{"compound": "Al(111) with 0.9×10¹⁴ cm⁻² Br adsorbed on the terrace", "system": "etch step *AlBr2 + *Br → AlBr3(g) (the Al is an adatom, and takes Br from the terrace), simulation cell with a 1.10 nm² cross-section parallel to the surface", "method": "RPBE//r2SCAN+rVV10", "remark": "not checked against measurements", "activation barrier (from the start of the path) [eV]": 0.06, "reverse barrier (from the adsorbed products) [eV]": 0.26, "overall barrier (largest rise from any state to a later one, desorption included) [eV]": 0.51}
{"compound": "amorphous InGaZnO4", "system": "O atom (bonded to 3 In and 1 Ga; 2.65 Å from the defect) at interstitial H (charge -1; as H on metal; nearest metals Ga at 1.6 Å, In at 2.5 Å, In at 2.8 Å, In at 3.1 Å and Ga at 3.2 Å)", "method": "DFT (r2SCAN)", "remark": "such values missed their lab check; a learned potential made the glass; usually not the lowest form at this charge", "quadrupole coupling C_Q of ¹⁷O [MHz]": 2.04, "field-gradient asymmetry η": 0.47}
{"compound": "CH3CH* → CH3* + CH* on Mo(110)", "method": "harmonic transition-state theory on optB88-vdW//rev-vdW-DF2", "remark": "the same calculation in rev-vdW-DF2 missed its lab check on barriers", "log10 of the forward rate constant in s⁻¹ (200 °C)": 3.7, "log10 of the forward rate constant in s⁻¹ (300 °C)": 5.5, "log10 of the forward rate constant in s⁻¹ (400 °C)": 6.7, "log10 of the backward rate constant in s⁻¹ (300 °C, per site at unit coverages)": -2.4}
{"compound": "wurtzite GaN", "space_group": "P63mc", "system": "Si on Ga's site next to a vacancy of Ga, charge -1, spin 1/2, about C1 symmetry, nucleus: N with 3 Ga at 1.92 to 1.93 Å, with the most spin", "method": "r2SCAN on HSE06 geometries", "quadrupole coupling eQVzz/h of ¹⁴N [MHz]": 3.64, "net spin on the atom (in its Voronoi cell) [electrons]": 0.789}
{"compound": "4H-SiC", "space_group": "P63mc", "system": "F on C's site next to P on Si's site, in its lowest form at each charge", "method": "hybrid DFT (HSE06)", "remark": "not checked against measurements", "change in formation energy at a hydrostatic volume change of -1.5% (charge +2, Fermi level at the valence band top) [meV]": 83, "change in formation energy at a hydrostatic volume change of +1.5% (charge +2, Fermi level at the valence band top) [meV]": -85, "change in formation energy at -2% biaxial strain in the (001) plane (charge +2, Fermi level at the valence band top) [meV]": 330, "change in formation energy at +2% biaxial strain in the (001) plane (charge +2, Fermi level at the valence band top) [meV]": -132, "change in formation energy at -1% strain under uniaxial stress along [100] in the most favourable orientation (charge +2, Fermi level at the valence band top) [meV]": 140, "change in formation energy at +1% strain under uniaxial stress along [100] in the most favourable orientation (charge +2, Fermi level at the valence band top) [meV]": -44}
{"compound": "amorphous In-Zn mixed oxide with a molar In-to-Zn ratio of 1:2", "system": "O atom (bonded to 1 In and 3 Zn; 3.41 Å from the defect) at interstitial H (charge -1; as a hydroxyl; nearest metals Zn at 2.5 Å, Zn at 2.5 Å, Zn at 2.7 Å, In at 2.9 Å and Zn at 3.1 Å)", "method": "HSE06 on r2SCAN geometries", "remark": "such values missed their lab check; a learned potential made the glass; it may ionize in a larger cell; metals trap two of the electrons, and in HSE06 such forms are almost never as stable as charge +1; includes a lasting rearrangement of the glass", "quadrupole coupling C_Q of ¹⁷O [MHz]": 1.95}
{"compound": "Al3Zr", "space_group": "I4/mmm, no. 139", "system": "Ru_Zr center, Strukturbericht D0_23", "method": "r2SCAN + defect scattering theory", "remark": "not checked against measurements", "residual resistivity in the dilute limit (averaged over directions) [μΩ cm per at.%]": 62.3, "residual resistivity in the dilute limit (along a) [μΩ cm per at.%]": 45.1, "residual resistivity in the dilute limit (along c) [μΩ cm per at.%]": 96.8}
{"compound": "In-Ga-Zn oxide (amorphous, 10:1:1 metal atomic ratio)", "system": "In atom (bonded to 5 O at 2.02 to 2.23 Å), non-defective cell, melt-quench realization 1", "method": "HSE06 on r2SCAN geometries", "remark": "such values missed their lab check, which had only other elements; a learned potential made the glass", "quadrupole coupling C_Q of ¹¹⁵In [MHz]": 199}
{"compound": "polar orthorhombic (Pca21) ZrO2 with Lu on 12.5% of the cation sites and Nb on 12.5% of the cation sites", "system": "stress-free, one quasi-random Zr24Lu4Nb4O64 cell", "method": "DFT (PBEsol)", "remark": "not checked against measurements", "calculated band gap (counting any defect levels) [eV]": 3.0}
{"compound": "elementary step SiHCl3* + * → SiHCl2* + Cl* on Ru(0001)", "method": "optB88-vdW//rev-vdW-DF2", "remark": "the same calculation in rev-vdW-DF2 missed its lab check; it probably has a faster way to split; the saddle is mainly another motion than the bond's breaking; further bonds break past the saddle", "activation barrier from the adsorbed reactant [eV]": 0.24, "energy of the transition state relative to the gas-phase reactant [eV]": -0.36}
{"compound": "cyclo[CCHCHCHCH]* on Ir(211)", "method": "rev-vdW-DF2", "net Bader charge on the adsorbate [e]": -0.30, "work function change on adsorption (one adsorbate per 1.09 nm²) [eV]": -0.70, "highest harmonic wavenumber of the adsorbate [cm-1]": 3068}
{"compound": "a-HfO2 with a surface OH coverage of 6.7 per nm²", "system": "reaction Hf(MeCp)2Me(OMe) → Hf(MeCp)2(OMe)* + Me* (Hf(MeCp)2Me(OMe) = methoxo(methyl)bis(methylcyclopentadienyl)hafnium), cell footprint 1.19 nm²", "method": "rev-vdW-DF2//r2SCAN+rVV10", "remark": "not checked against measurements; one patch of a glass that a learned potential made; other bonds change too", "reaction energy (from the separated reactants to the adsorbed products) [eV]": -0.66}